Crystal	Symmetry	Functional	Remark	Alloy formation enthalpy from the F-43m parent compounds GaAs and BAs [meV/atom]
GaBAs2	P-4m2	DFT-LDA	doubtful: the cell and its end members may not have kept one structure	190.7
Ga3BAs4	P-43m	TPSS	-	112.5